First-principles data

1. Al on the Co sublattice at the Σ3 (112)[1-10] symmetric tilt GB of CaF2-type CoSi2, replacing Co at the most compressed boundary site, coverage of one solute atom per 1.04 nm²: DFT-r2SCAN (remark: not checked against measurements) segregation energy from a substitutional site in bulk CoSi2 (negative if bound) 0.43 eV